## TaNb$_3$AsP$_3$ [Cm], Sb-for-P substitution (site 5 of 6), site fraction 1/12
hybrid DFT (HSE06) results
remark: doubtful: it includes the strain energy of another functional's geometry
substitution energy: 2.6 eV

## RbPS$_3$ [Immm], Sb-for-P substitution, site fraction 1/8
hybrid DFT (HSE06) results
theoretical widest gap near the Fermi level: 2.703 eV
theoretical gap between filled and empty levels: 2.703 eV

## GeS2 [Fdd2], Te substituting for Ge (site 2 of 2), 1 in 12
GAM results
remark: doubtful: it includes the strain energy of another functional's geometry
substitution energy: 2.1 eV

## Mo2O2ICl7 [P1]
PET-MAD-S 1.6 (machine-learned potential) results
remark: doubtful: it includes the strain energy of another functional's geometry
energy of mixing from MoOCl4 and MoOI4 in the I4 structure: 1.545 meV/atom